When the (110) surface of NbRu3Co2Al4 [P4mm] (8.5 Å film) is calculated with MACE-MPA-0 (machine-learned potential), the E$_{surf}$ is 2.01 J/m2.
When Na4AlGa3P4H4 [Cm] is calculated with DFT (r2SCAN), the E$_{f}$ is -0.50 eV atom⁻¹.
When SnGe6SeS4Te2 [Imm2] is calculated with DFT (r2SCAN), the crystal density is 4.970 g cm⁻³, the mean distance to the closest neighbouring atom is 2.600 angstrom, the unit-cell edge length a is 3.876 angstrom, the lattice parameter b is 5.728 angstrom, the cell parameter along the c axis is 30.61 angstrom and the Se–neighbour distance averaged over the 6 closest atoms is 2.892 angstrom.
When Ga$_{11}$GeSe$_{6}$S$_{6}$ [P3] (distant dopant pair) is calculated with rVV10 (remark: doubtful: the reference from which the result counts may be unsound), the pair binding energy (negative = bound) is -0.603 eV.
We ran DFT (r2SCAN) on neutral V$_\text{Pd}$ (next to 8 Au and 4 Bi) in Pd$_{3}$Au$_{4}$Bi intermetallic [I4/mmm] (supercell of 32 atoms) and found that its density of electronic states g(E) within roughly 0.4 eV on either side of the Fermi level is 0.435 states/eV per atom.
We ran optB88-vdW on a neutral Pt-on-Zr antisite (14-fold site) in Zr4PtCu [P4/mmm] (24-atom cell, from the pure elements) (remark: doubtful: it includes the strain energy of another functional's geometry) and found that its formation energy E$_{f}$ is -0.18 eV.
We ran MACE-MPA-0 (machine-learned potential) on a neutral Te vacancy (site 3 of 4) in Mo3VSe4Te4 [P1] (24-atom cell, from the pure elements) (remark: doubtful: it includes the strain energy of another functional's geometry) and found that its formation energy E$_{f}$ is 1.86 eV.
We ran PET-OMat-S (machine-learned potential) on the (10-10) surface of MnPtF6 [R-3] (4.5 Å film) (remark: not the ground state) and found that its E$_{surf}$ is 0.56 J/m2.
We ran r²SCAN+SOC on Ba$_{2}$AgGa$_{3}$ intermetallic [Fmmm] and found that its density of electronic states g(E) within roughly 0.4 eV on either side of the Fermi level is 0.641 states/eV per atom.
We ran hybrid DFT (HSE06) on a (101) film of PtGaSi (about 10 Å thick (on the ordered crystal's own axes), with In for the outermost Ga) (remark: doubtful) and found that its density of electronic states g(E) within roughly 0.2 eV on either side of the Fermi level is 0.381 states/eV per atom.
We ran DFT (PBEsol) on Sn$_\text{Ta}$ (14-fold site) in Ta$_{5}$Al$_{3}$ intermetallic [Fmmm] (1/20 substitution) and found that its energy of substitution is 1.00 eV.
When Ga$_{4}$InAlTe$_{3}$S$_{3}$ [Cm] is calculated with rev-vdW-DF2, the conduction-band effective mass is 0.30 m_0.
We ran DFT (r2SCAN) on ZrAg$_{3}$KSeS$_{3}$ [R3m] and found that its bulk elastic modulus is 28 GPa.
When Sb$_\text{Te}$ in Sn$_{3}$Te$_{2}$S$_{2}$ [P$\bar{1}$] (1/10 substitution) is calculated with DFT (r2SCAN), the unit-cell edge length a is 4.099 angstrom, the lattice parameter b is 6.927 angstrom, the cell parameter along the c axis is 7.880 angstrom, the ⟨d⟩ from the doped site to its 5 NNs is 3.074 angstrom and the relative change in volume per atom is -0.515 %.
When neutral S$_\text{Te}$ in PtZrS$_{3}$Te [P3m1] (24-atom simulation cell, with respect to the elemental phases) is calculated with DFT (r2SCAN) (remark: doubtful: it includes the strain energy of another functional's geometry), the formation energy E$_{f}$ is -0.40 eV.
When a (110)-cut slab of Rh$_{5}$Ni intermetallic (~8 Å thick ({100} of the parent cubic lattice), outermost Ni replaced by Pt) is calculated with hybrid DFT (HSE06), the work function Φ is 5.33 eV.
When Ti$_\text{Ta}$ (site 1 of 2) in Ta$_{4}$AlB$_{10}$ (tantalum aluminum boride) [P6/mmm] (6.25% Ti doping) is calculated with DFT (r2SCAN), the density of electronic states g(E) within roughly 0.4 eV on either side of the Fermi level is 0.238 states/eV per atom.
When the (001) surface of HT-TiPtGe [Pnma] (7.5 Å film) is calculated with hybrid DFT (HSE06), the density of electronic states g(E) within roughly 0.2 eV on either side of the Fermi level is 0.407 states/eV per atom.
We ran hybrid DFT (HSE06) on neutral Si$_\text{i}$ in RhCuSiS$_{4}$ [Imma] (56-atom simulation cell, with respect to the elemental phases) (remark: doubtful: it includes the strain energy of another functional's geometry) and found that its formation energy E$_{f}$ is 3.19 eV.
We ran DFT (r2SCAN) on Al2SeS2 [Cc] and found that its E$_{f}$ is -1.17 eV atom⁻¹.
We ran DFT (PBEsol) on TaNiGe (tantalum nickel germanide) [Pnma] and found that its E$_{f}$ is -0.50 eV atom⁻¹.
We ran mBEEF on SrPdMnGe$_{2}$ (strontium palladium manganese germanide) [I$\bar{4}$m2] and found that its density of electronic states g(E) within roughly 0.4 eV on either side of the Fermi level is 0.421 states/eV per atom, its spin polarisation in the vicinity of the Fermi level is 18.31 % and its largest on-site spin moment is 3.880 μB.
We ran r²SCAN+rVV10 on B substituting for C (site 4 of 4) in GeSi3C3Sn [C2] (1 in 12) and found that its energy of substitution is 0.34 eV.
We ran DFT (r2SCAN) on TiIrCo$_{4}$ intermetallic [F$\bar{4}$3m] (remark: doubtful) and found that its unit-cell edge length a is 6.624 angstrom, its crystal density is 10.87 g cm⁻³, its mean distance to the closest neighbouring atom is 2.475 angstrom and its Ti–neighbour distance averaged over the 16 closest atoms is 2.777 angstrom.